Calculated properties

With MACE-MPA-0 (machine-learned potential), we obtain for a neutral vacant C site (VC) (site 5 of 6) in PbSi<sub>5</sub>C<sub>6</sub> in P3m1, #156 (pure-element reservoirs, 36-atom supercell) a formation energy of 3.2 eV.
Calculations on a neutral vacant Al site (VAl) (next to 8 Al, 3 Nb and 1 Ta) in TaNbAl<sub>6</sub> in C2/m, #12 (pure-element reservoirs, 24-atom supercell) with PBEsol yield a formation energy of 2.8 eV.